DFT results

When a free-standing 2D crystal of SnZrS4 is calculated with RPBE, the ionization potential (IP) is 6.47 eV.
When the (11-20) surface of CdSnP2 (P3m1) (4.1 Å film) is calculated with PBEsol, the ionization potential (IP) is 5.57 eV.
When tetragonal gamma-lithium metaaluminate(001) (7.8 Å slab) is calculated with PBEsol, the ionization potential (IP) is 6.34 eV.
We ran HSE03 on a free-standing 2D crystal of antimony(III) selenide and found that its ionization potential (IP) is 5.95 eV.